Simulation summary

a vacuum-separated Hf0.5Zr0.5O2 (011) slab containing 8 cation planes and constructed from the non-centrosymmetric orthorhombic structure (space group Pca2_1) ([001] polar axis, layer-by-layer Hf/Zr ordering, O → 2 F exchange on both faces (1 per face per 37 Å²), faces assigned by as-cut polarity) was studied in r²SCAN+rVV10 (remark: not checked against measurements; the film left that phase as it relaxed, and what it became depends on the search), where its mean bond length of F bound to 1 cation (at the polarization's negative face) equals 1.91 Å, its mean Bader charge of F bound to 1 cation (at the polarization's negative face) equals -0.70 e, its ⟨dM–F⟩ for μ_2-F at the negative polar surface equals 2.17 angstrom, its Bader charge averaged over F atoms bound to 2 cations on the face with negative polarization charge equals -0.79 e, its ⟨dM–O⟩ for μ_3-O at the negative polar surface equals 2.11 angstrom and its Bader charge averaged over O atoms bound to 3 cations on the face with negative polarization charge equals -1.30 e.